Computed values

compound  symmetry  system  method  remark  calculated minimum direct band gap [eV]
MoSSe  -  atomically thin sheet, biaxial strain ε∥ = -2%  GFN1-xTB (tight binding)  -  1.615
GeBiSb3Te7  P3m1  -  LDA  doubtful: the gap is so narrow that the bands may be crossed or inverted  0.138